Simulation summary

rutile GeO2:W (P42/mnm) with W_Ge on 4.17% of Ge sites, 1.5×10²¹ cm⁻³ (neutral dopants repeated periodically, r2SCAN lattice constants of the undoped host, site symmetry mmm (D2h), SOC neglected) was studied in TASK on r2SCAN geometries (remark: not checked against measurements; another form is close in energy, and other methods may prefer it), where its calculated mean energy of the second-lowest majority-spin W d level in the gap (above the valence band edge) equals 3.07 eV, its calculated bottom of the second-lowest majority-spin W d level in the gap (above the valence band edge) equals 3.03 eV, its calculated top of the second-lowest majority-spin W d level in the gap (above the valence band edge) equals 3.11 eV, its filling of the second-lowest majority-spin W d level in the gap equals 100 % and its share on W of the second-lowest majority-spin W d level in the gap equals 70 %.